## polar orthorhombic ZrO2, Nb incorporated on the Zr sublattice (NbZr)
r²SCAN with HSE06 band edges results
remark: this method missed its lab check on levels
0–0 transition energy for hole capture starting from charge state 0: 3.99 eV
dFC (hole capture, initial charge state 0): 0.77 eV
mean phonon energy of the q → q + 1 hole-capture transition with q = 0: 74 meV
lower bound on the Huang–Rhys factor S for hole capture in charge state 0: 10.5
classical NMP hole-capture barrier (initial charge state 0): 3.34 eV
PL FWHM (300 K, hole capture, initial charge 0): 0.60 eV

## nitrogen-on-oxygen substitutional defect in amorphous indium-gallium-zinc oxide (In:Ga:Zn molar ratio of 2:1:3), O site coordinated by one Ga (1.86 Å), two Zn (1.99, 2.07 Å) and one In (2.24 Å) in the pristine host
HISS results
remark: a learned potential made the glass; not checked against measurements, and a related check on crystals missed; one site in one model
reaction energy Er for occupying the vacant O site from ½N2 (charge state going from 0 to -1, electron chemical potential at the CBM, negative if downhill): -0.57 eV